Computed values

Within r²SCAN+D4, In₂Ga₄PSb₅ (#156) is found to have a volume of 29.1 Å³ per atom.
Na₂InH₅ (#123) was studied in r²SCAN, where its m_e* equals 0.39 m₀.